Simulation summary

Calculations on an O atom (bonded to 3 Ga; 3.05 Å from the defect) at an O vacancy holding one H (charge -1; as H on metal; the missing O was bonded to 3 Ga; nearest metals Ga at 1.7 Å, Ga at 1.7 Å, Ga at 2.0 Å, Ga at 3.3 Å and Ga at 3.3 Å) in Ga₂O₃ (amorphous) with r2SCAN (remark: such values missed their lab check; a learned potential made the glass; metals trap two of the electrons) yield an electric quadrupole coupling constant C_Q of the O-17 nucleus of 6.33 MHz and an asymmetry parameter η of the electric field gradient tensor of 0.09.